First-principles data

* ordered MnTe0.0625S0.9375 (space group I-43m): HSE06 net magnetization 0.00 μB per atom